{"compound": "(0001) CsYS2 surface", "space_group": "R-3m, no. 166", "method": "r²SCAN+rVV10", "surface energy [J/m2]": 0.55}
{"compound": "Pd2PtAl6", "space_group": "P1", "method": "DFT-r2SCAN", "volume [Å³/atom]": 16.5}
{"compound": "Pd18P23S13", "space_group": "P1", "method": "DFT-r2SCAN", "density [g/cm³]": 5.17, "energy above competing phases [meV/atom]": 52, "cohesive energy [eV/atom]": 3.98, "states at Fermi level [per eV per atom]": 0.17}
{"compound": "Tl3LuAlCl15", "space_group": "C2221, no. 20", "method": "DFT-r2SCAN", "density [g/cm³]": 3.58, "energy above competing phases [meV/atom]": 25, "cohesive energy [eV/atom]": 3.05}
{"compound": "Li3Sb2(PO4)3", "space_group": "P21/c, no. 14", "method": "DFT-r2SCAN", "electronic permittivity by r2SCAN": 3.02}
{"compound": "(0001) Mg3In2Ge3Te9 surface", "space_group": "P3m1, no. 156", "method": "r²SCAN+rVV10", "surface energy [J/m2]": 0.16}
{"compound": "TlCa15YSi7O32", "space_group": "Pm, no. 6", "method": "PBE0", "net magnetic moment [μB/atom]": 0.00}
{"compound": "V3ReC3", "space_group": "I-43m", "method": "DFT-r2SCAN", "bulk modulus [GPa]": 284}
{"compound": "Ta2SiC3", "space_group": "R3m, no. 160", "method": "DFT-r2SCAN", "volume [Å³/atom]": 11.1}
{"compound": "Pb15RhS32", "space_group": "P1, no. 1", "method": "DFT-HSE06", "net magnetic moment [μB/atom]": 0.02}
{"compound": "Cu11Mg2BeInSn5Te20", "space_group": "P1, no. 1", "system": "H in an interstitial position", "method": "r²SCAN+rVV10", "binding energy of one added H atom [eV]": -1.13, "volume that one added H atom takes up [Å³]": 18.0, "change of the cell's net moment with one H atom added [μB]": 0.00}
{"compound": "cubic CeP2O7", "method": "r²SCAN+U", "theoretical band gap [eV]": 2.04}